Simulation summary

Formula & Symmetry & System & experiment & Theory & Remark & Result \\
\hline
trigonal TiK2F6 & P-3m1, No. 164 & under +1.5% shear between [11-20] and [1-100] & - & PBEsol & doubtful & hole effective mass (harmonic mean over directions) 5.749 m0 \\
WS2 & - & two-dimensional (2D) nanosheet, +2% equibiaxial in-plane strain & - & GFN1-xTB (tight binding) & - & calculated VBM–CBM gap 1.68 eV \\
trigonal HfSi2C3 & P3m1, No. 156 & - & - & HSEsol & - & calculated minimum vertical band gap 1.218 eV \\
Ba2ZrPbO6 & P4/mmm & - & - & LDA & - & CBM effective mass 0.20 m0 \\
Pd & I4/mmm & - & - & PBE & - & N(E) within ~0.2 eV of EF 1.593 states/eV per atom; average Fermi velocity 3.971 10⁵ m/s; ΔE vs. HCP 7.89 meV per atom \\
trigonal Al3P2As & P3m1, No. 156 & uniaxially strained by +0.75% along [0001] & - & GFN1-xTB (tight binding) & without LO-TO splitting & highest-frequency Γ mode without LO–TO splitting 408 cm⁻¹ \\
rock salt CdTe & Fm-3m, No. 225 & - & CdTe (F-43m): longitudinal speed of sound 3.08 km/s; CdTe (cubic, F-43m): Debye temperature 160 K; CdTe (zincblende, F-43m): transverse speed of sound 1.7 km/s (300 K) & PBEsol & - & polycrystalline P-wave velocity 3.407 km s⁻¹; transverse sound velocity vt of the polycrystalline aggregate 1.728 km s⁻¹; θD^el 191.8 K \\
Hg3Zn3S5Se & P3m1 & -1% biaxial strain in the (0001) plane & - & Stillinger-Weber (force field) & - & elastic strain energy 1.816 meV per atom; avg. in-plane stress (+ = tension) -1.254 GPa \\